| Crystal | Space group | Case | Functional | Remark | Result | observed |
|---|---|---|---|---|---|---|
| alpha-V2O5(010) | - | slab thickness = 5.8 Å | DFT-PBE | - | CBM depth below vacuum 5.04 eV | V2O5 (Pmmn): electron affinity 6.46 eV |
| Li2In2Ta3NbN8 | C222 | - | DFT-PBEsol | doubtful: the average over energy may be far from the value at the Fermi level itself, and can even change the other way | density of states within about 0.4 eV of the Fermi energy 0.266 states/eV per atom | - |
| MgZn4SSe4(11-20) | R3m | slab thickness = 8.0 Å | DFT (r2SCAN) | doubtful: it includes the strain energy of another functional's geometry | surface energy σ 0.43 J/m² | - |
| indium scandium nitride (In2ScN3) | Cmc2_1 | neutral missing N atom (site 1 of 3), 24-atom supercell, elemental reference states | DFT-PBE | - | formation energy 2.18 eV | - |